First-principles data

K (space group Im-3m), +2% uniaxial strain along [110], other dimensions held; GGA-PBEsol; density of electronic states g(E) within roughly 0.2 eV on either side of the Fermi level 0.742 states/eV per atom; average electron speed at the Fermi level 8.339 10⁵ m/s; directionally averaged bare plasma frequency 4.186 eV; orientationally averaged ρλ figure of merit 22.17 10⁻¹⁶ Ω m²; strain energy E_s 0.485 meV per atom; tension-positive uniaxial stress 0.116 GPa; vs experimental value: unstrained K (Im-3m): plasma energy 3.9 eV
MoWC2 (space group P-3m1); PW91; density of electronic states g(E) within roughly 0.2 eV on either side of the Fermi level 0.332 states/eV per atom; average electron speed at the Fermi level 3.599 10⁵ m/s
RuAgCu2 (space group P3m1); GGA-PBEsol; density of electronic states g(E) within roughly 0.2 eV on either side of the Fermi level 0.818 states/eV per atom; average electron speed at the Fermi level 4.202 10⁵ m/s; directionally averaged bare plasma frequency 6.263 eV; bare in-plane plasma frequency ω_p,ab 6.773 eV; Drude plasma energy ħω_p along the c axis 5.094 eV; orientationally averaged ρλ figure of merit 7.013 10⁻¹⁶ Ω m²
NbW (space group Pm-3m); r²SCAN; density of electronic states g(E) within roughly 0.2 eV on either side of the Fermi level 0.608 states/eV per atom; average electron speed at the Fermi level 7.904 10⁵ m/s; directionally averaged bare plasma frequency 8.249 eV; orientationally averaged ρλ figure of merit 6.819 10⁻¹⁶ Ω m²
Au2InSn (space group P-6m2), fixed Au2AgSn cell; DFT-LDA; density of electronic states g(E) within roughly 0.2 eV on either side of the Fermi level 0.282 states/eV per atom; average electron speed at the Fermi level 11.18 10⁵ m/s
B2 MgLa (space group Pm-3m), +2% uniaxial deformation along [001], cell otherwise fixed; AM05+SOC; density of electronic states g(E) within roughly 0.2 eV on either side of the Fermi level 1.024 states/eV per atom; average electron speed at the Fermi level 3.535 10⁵ m/s
NbC (space group P-6m2); PBEsol+SOC; density of electronic states g(E) within roughly 0.2 eV on either side of the Fermi level 0.807 states/eV per atom; average electron speed at the Fermi level 3.691 10⁵ m/s
Sc3BTl (space group Pm-3m); GGA-PBEsol; density of electronic states g(E) within roughly 0.2 eV on either side of the Fermi level 1.023 states/eV per atom; G_H 57.54 GPa; E_VRH 139.9 GPa; elastic constant C11 171.0 GPa; elastic constant C12 37.31 GPa; elastic constant C44 52.06 GPa
W2RuAl5 (space group P4/mmm); DFT-LDA; density of electronic states g(E) within roughly 0.2 eV on either side of the Fermi level 0.562 states/eV per atom
Al; GGA-PBEsol; density of electronic states g(E) within roughly 0.2 eV on either side of the Fermi level 0.391 states/eV per atom; average electron speed at the Fermi level 14.95 10⁵ m/s; G_H 34.63 GPa; E_VRH 91.20 GPa; elastic constant C11 122.0 GPa; elastic constant C12 63.49 GPa; vs experimental value: shear modulus 27 GPa (291 K), Young's modulus 70 GPa (thin rod), C11 106.8 GPa (fcc, single crystal), C12 61.3 GPa (fcc)
WV2Ru (space group Fm-3m); GGA-PBE; density of electronic states g(E) within roughly 0.2 eV on either side of the Fermi level 0.555 states/eV per atom; average electron speed at the Fermi level 3.037 10⁵ m/s; G_H 115.8 GPa; E_VRH 300.9 GPa; elastic constant C11 440.0 GPa; elastic constant C12 153.8 GPa
TaRuCN (space group P3m1); BLYP (remark: doubtful: this method may have relaxed the cell to another structure than the given one); density of electronic states g(E) within roughly 0.2 eV on either side of the Fermi level 0.118 states/eV per atom
rock-salt LaP (space group Fm-3m), +0.75% uniaxial strain along [001]; GGA-PBEsol; density of electronic states g(E) within roughly 0.2 eV on either side of the Fermi level 0.110 states/eV per atom; strain energy E_s 0.774 meV per atom; tension-positive uniaxial stress 1.239 GPa
Zr2Ni (space group I4/mcm), at a pressure of 1.5 GPa; GGA-PBEsol; density of electronic states g(E) within roughly 0.2 eV on either side of the Fermi level 1.012 states/eV per atom; directionally averaged bare plasma frequency 3.526 eV; bare in-plane plasma frequency ω_p,ab 3.633 eV; Drude plasma energy ħω_p along the c axis 3.303 eV; orientationally averaged ρλ figure of merit 11.44 10⁻¹⁶ Ω m²; ρ_0λ within the basal plane 10.93 10⁻¹⁶ Ω m²
HfNb2N3 (space group I4/mmm), on the lattice of HfZr2N3; optB88-vdW (remark: doubtful); density of electronic states g(E) within roughly 0.2 eV on either side of the Fermi level 0.405 states/eV per atom
RuNbN2 (space group P-6m2); AM05; density of electronic states g(E) within roughly 0.2 eV on either side of the Fermi level 0.898 states/eV per atom; average electron speed at the Fermi level 2.580 10⁵ m/s
RuAl (space group P3m1), fixed AgAl cell; GGA-PBEsol; density of electronic states g(E) within roughly 0.2 eV on either side of the Fermi level 0.713 states/eV per atom; average electron speed at the Fermi level 3.010 10⁵ m/s; directionally averaged bare plasma frequency 3.579 eV; bare in-plane plasma frequency ω_p,ab 3.933 eV; Drude plasma energy ħω_p along the c axis 2.738 eV; orientationally averaged ρλ figure of merit 14.12 10⁻¹⁶ Ω m²
TaN (space group P63/mmc); GGA-PBEsol; density of electronic states g(E) within roughly 0.2 eV on either side of the Fermi level 0.167 states/eV per atom; average electron speed at the Fermi level 4.414 10⁵ m/s; directionally averaged bare plasma frequency 3.032 eV; bare in-plane plasma frequency ω_p,ab 2.701 eV; Drude plasma energy ħω_p along the c axis 3.604 eV; orientationally averaged ρλ figure of merit 26.28 10⁻¹⁶ Ω m²
ZrWTi2C4 (space group I-4m2); r²SCAN; density of electronic states g(E) within roughly 0.2 eV on either side of the Fermi level 0.308 states/eV per atom
YAl2Si2 (space group P-3m1); PBE+SOC; density of electronic states g(E) within roughly 0.2 eV on either side of the Fermi level 0.320 states/eV per atom
AlB2-type HfB2, at a pressure of 7.5 GPa; r²SCAN; density of electronic states g(E) within roughly 0.2 eV on either side of the Fermi level 0.093 states/eV per atom; directionally averaged bare plasma frequency 4.908 eV; bare in-plane plasma frequency ω_p,ab 4.994 eV; Drude plasma energy ħω_p along the c axis 4.732 eV; orientationally averaged ρλ figure of merit 21.39 10⁻¹⁶ Ω m²; ρ_0λ within the basal plane 20.69 10⁻¹⁶ Ω m²
Ir2RhPt (space group I4/mmm); WC+SOC; density of electronic states g(E) within roughly 0.2 eV on either side of the Fermi level 1.241 states/eV per atom; average electron speed at the Fermi level 3.994 10⁵ m/s
NbRh (space group P6_3/mmc); revPBE; density of electronic states g(E) within roughly 0.2 eV on either side of the Fermi level 0.779 states/eV per atom; average electron speed at the Fermi level 4.282 10⁵ m/s
A15 Mo3Al, at a pressure of 6 GPa; r²SCAN; density of electronic states g(E) within roughly 0.2 eV on either side of the Fermi level 0.407 states/eV per atom